First-principles data

B2GP-PLYP-D3(BJ)//ωB97X-D3(BJ) gives dissociative electron capture by AlO(OH) in the gas phase giving AlO + OH⁻ (remark: not checked against measurements) a 0 K thermochemical limit for the reaction of 3.22 eV.